r²SCAN run on Th3La5Ge6 (P1), (110) surface plane finished: γ_surf = 1.07 J/m²
r²SCAN+rVV10 run on Mg4Y4ON2Se5BrF (P-1), (10-2) surface plane finished: γ_surf = 0.85 J/m²
r²SCAN run on NiPd3 (P4/nmm) finished: energy relative to competing phases = 27 meV atom⁻¹, DOS at E_F = 1.06 per eV per atom
r²SCAN run on Pt3Ac (Pm-3m) finished: formation enthalpy = -0.75 eV atom⁻¹
the study of doping limits (r²SCAN, against HSE06's band edges) run on ordered InAs0.8P0.2 (R3m) finished: n-type dopability limit below the conduction-band minimum (CBM) = -1.20 eV
HSE run on Sn2Ga12In11P23 (P3m1) finished: calculated band gap with SOC = 0.70 eV, calculated density = 4.51 g/cm3, energy relative to competing phases = 68 meV atom⁻¹
r²SCAN+rVV10 run on In2HgSe4 (Fd-3m), neutral indium vacancy (V_In), In-rich limit finished: ΔE_f = 4.14 eV
r²SCAN+rVV10 run on PbCaI4 (C2/m) finished: V/N = 41.4 Å3/atom
LDA run on OsLa4 (I41/amd) finished: V/N = 31.6 Å3/atom
r²SCAN run on Hg2Ti2O (P-3m1) finished: calculated density = 10.78 g/cm3, energy relative to competing phases = 98 meV atom⁻¹, E_coh = 3.72 eV atom⁻¹, DOS at E_F = 0.29 per eV per atom
r²SCAN run on Sn9Cd11Li18SbHS39 (P1), neutral cadmium vacancy (V_Cd), Cd-rich limit finished: ΔE_f = 0.88 eV
GGA-PBEsol run on Ti2LiN3 (Immm) finished: modulus of elasticity in shear = 159 GPa, Young's modulus of elasticity = 385 GPa
r²SCAN+rVV10 run on ZnPdTi6 (Pmna) finished: bulk modulus = 132 GPa
r²SCAN+rVV10 run on SnCs4Se4 (P-43n), (211) surface plane (remark: perhaps lowered by a distortion) finished: γ_surf = 0.37 J/m²
r²SCAN run on Pt16Ni16Ge6Si24BAs (P1) finished: calculated density = 9.90 g/cm3, energy relative to competing phases = 42 meV atom⁻¹, DOS at E_F = 0.29 per eV per atom
r²SCAN run on Heusler Ni2LiGe (Fm-3m) finished: calculated density = 7.38 g/cm3, energy relative to competing phases = 6 meV atom⁻¹, E_coh = 4.01 eV atom⁻¹, DOS at E_F = 0.59 per eV per atom
RPBE run on Sr3NiCu2 (Cmcm), (010) surface finished: energy of hydrogen adsorption with the revised Perdew–Burke–Ernzerhof (RPBE) functional = -0.36 eV, adsorption energy of N2 calculated with the RPBE functional = -0.27 eV, ΔE_H* − ΔE_N2* from RPBE = -0.10 eV
r²SCAN run on WLa6O12 (R-3), (21-31) surface plane finished: r2SCAN-calculated energy of nondissociative adsorption of H2 = -0.11 eV
r²SCAN run on TlRh2O4 (Fd-3m), (311) surface finished: γ_surf = 1.05 J/m²
HSE run on ZrMgY2O6 (P21/c) finished: calculated E_gap = 6.24 eV
r²SCAN run on MoMg6Te35O78 (P1) finished: V/N = 14.4 Å3/atom
r²SCAN run on Ba2ScCl7 (P42/m) finished: calculated density = 3.03 g/cm3, energy relative to competing phases = 61 meV atom⁻¹, E_coh = 4.41 eV atom⁻¹
HSE run on Ta2ZrO7 (Cm) finished: calculated minimum vertical gap between the valence and conduction bands = 4.65 eV, calculated band gap with SOC = 4.44 eV
r²SCAN+rVV10 run on WNaS3 (P-1), (110) surface plane finished: E_vac − E_VBM = 5.88 eV